Calculations on a C atom (bonded to H and 2 N) of intact adsorbed imidazole on hydroxylated monoclinic ZrO2(-111), with 4.5 bridging OH per nm² (coverage 0.75 per nm²) with HSE06 ΔSCF on r2SCAN+rVV10 geometries (remark: not checked against measurements) yield a core-level C 1s binding-energy shift (relative to C bonded to H and 2 N in gaseous imidazole) of -0.33 eV. Calculations on a Ta-on-Ga substitution in 3C-GaP (in its lowest form at each charge) with DFT (r2SCAN) (remark: the spin is unsure; not checked against measurements) yield an algebraically smallest eigenvalue of Pij, the elastic dipole tensor, in the -1 charge state with EF at the valence-band edge (positive if the crystal expands) of 2.2 eV, an intermediate principal value of the elastic dipole tensor (positive = expansive) for charge state -1, Fermi level at the VBM of 2.2 eV and a most positive principal value of the elastic dipole tensor for charge state -1, Fermi level pinned at the VBM (positive for an expansive defect) of 5.0 eV. Calculations on HfO₂ with the monoclinic P21/c structure, Be acceptors on 3.12% of the cation sublattice, O-site vacancies (1.56%) providing charge compensation (clamped to the polar phase's (001) plane at -2% biaxial strain, in its own lowest orientation, one quasi-random Hf31BeO63 cell) with HSE06 on r2SCAN+rVV10 geometries (remark: not checked against measurements) yield a HOMO energy relative to the polar Pca2_1 film, anion-aligned of 0.06 eV and a lowest unoccupied level relative to that of the polar Pca21 film, aligned at the anions of 0.03 eV. Calculations on a Sn atom (in C4H12N2Sn; bonded to 2 N, and to 2 O of the surface) of the adsorbed product of the step O-H* + O-Sn(NMe2)3* → (O)2Sn(NMe2)2* + HNMe2 (earlier: Sn(NMe2)4 binds at O-H and loses NMe2 as HNMe2) on hydroxylated (-111) face of monoclinic-phase HfO₂ bearing 2.3 terminal and 2.3 bridging OH groups per square nanometer (coverage 0.76 per nm²) with r2SCAN on r2SCAN+rVV10 geometries (remark: the product may have lower forms) yield a Bader effective charge of tin in the ground state of 2.19 e, a final-state partial charge on Sn from Bader analysis, including the charge of the core hole of 2.40 e and an extra electrons in the adsorbate's Bader volumes with the core hole relative to the ground state (overestimate of charge transfer) of 0.38. Calculations on an O atom (bonded to 2 Ga and 1 Zn; 3.01 Å from the defect) at interstitial H (charge -1; as H on metal; nearest metals Zn at 1.6 Å, In at 1.9 Å, Ga at 3.4 Å, Zn at 3.5 Å and Zn at 3.5 Å) in amorphous multicomponent oxide with In, Ga and Zn cations in a mole ratio of 2:1:2 with DFT (r2SCAN) (remark: not checked against measurements; a learned potential made the glass; usually not the lowest form at this charge; without the cell's charged background, about 0.2 eV higher per unit of positive charge; with the core hole its sign may differ) yield an O 1s XPS binding energy shift (initial-state approximation) referenced to the mean of all O sites in the defect-free film of -0.03 eV and an initial-state ΔBE(O 1s) vs. the same atom without the defect of 0.11 eV. With DD-r2SCAN, we obtain for Cu on Al's site in alpha-Al2O3 (R-3c) (net spin 1 μB at charge -1 and 0 μB at charge -2) (remark: such values missed their lab check) a photoluminescence linewidth at 0 K for recombination of a conduction-band electron with the defect in charge state -1 of 0.64 eV and an emission bandwidth at 0 K for hole capture by a center of charge -2 of 0.62 eV. Calculations on an ordered monolayer of the sulfonic acid C4H10O3S (R-SO3H → RSO3* + H*, R = butyl, H* on a surface anion) on unmodified MgO (100) surface (4.55 molecules per nm², 2 per cell) with r2SCAN+rVV10 on rev-vdW-DF2 geometries (remark: this kind of calculation missed its lab check; such changes were mostly too negative) yield a ΔWF upon coating (vacuum-level offset, band bending not included) of 1.47 eV. With rev-vdW-DF2, we obtain for an ordered monolayer of the carboxylic acid C13H26O2 (R-COOH → RCOO* + H*, R = dodecyl, H* on a surface anion) on clean rutile TiO₂ (110) surface (3.49 molecules per nm², 2 per cell) (remark: this kind of calculation missed its lab check; sensitive to the slab's thickness) a film thickness from the topmost atom of the uncoated substrate to the topmost atom of the monolayer, ignoring hydrogen of 11.4 Å.